Calculated properties

| Compound | Symmetry | Theory | Result |
|---|---|---|---|
| RbNa2Tl3Cl6 | C2/m | r²SCAN+rVV10 | n(Rb 4p) per atom summed over filled states 6.0; VBM-referenced center of mass of the occupied Rb 4p partial DOS -9.20 eV; n(Tl 6s) per atom summed over filled states 1.9; VBM-referenced center of mass of the occupied Tl 6s partial DOS -3.21 eV; n(Tl 6p) per atom summed over filled states 0.8; n(Cl 3p) per atom summed over filled states 5.6 |
| C23H19N3S2 | C2 | r²SCAN+rVV10 | n(S 3p) per atom summed over filled states 4.0; VBM-referenced center of mass of the occupied S 3p partial DOS -2.43 eV |
| Au2BiP2 | Cmcm, orthorhombic | DFT (r2SCAN) | n(Au 5d) per atom summed over filled states 9.5; gold 5d band centre (filled states only, Fermi level at zero) -4.97 eV; n(Bi 6s) per atom summed over filled states 1.9; bismuth 6s band centre (filled states only, Fermi level at zero) -11.03 eV; n(Bi 6p) per atom summed over filled states 3.2; bismuth 6p band centre (filled states only, Fermi level at zero) -2.90 eV |
| Ag4Br2Cl5 | P-1 | r²SCAN+rVV10 | n(Ag 4d) per atom summed over filled states 9.7; silver 4d band centre (filled states only, Fermi level at zero) -2.97 eV; n(Br 4p) per atom summed over filled states 5.3; bromine 4p band centre (filled states only, Fermi level at zero) -2.49 eV; n(Cl 3p) per atom summed over filled states 5.5; chlorine 3p band centre (filled states only, Fermi level at zero) -2.74 eV |